First-principles data

- gallium(III) arsenide, S_{As}-V_{Ga}, charge 0, spin 1, about Cs symmetry, nucleus: As with 3 Ga at 2.44 to 2.47 Å, 3.61 Å from the atom with the most spin: HSE (remark: the ground state is unsure) ⁷⁵As nuclear quadrupole coupling constant 54.7 MHz, asymmetry parameter of the electric-field-gradient (EFG) tensor 0.49, Voronoi spin population of the atom 0.293 electrons, local s-channel spin population (PAW-sphere projection) 0.025 electrons, net p-electron spin within the atom's projector augmented-wave sphere 0.144 electrons, N_d↑ − N_d↓ in the atom's PAW sphere 0.001 electrons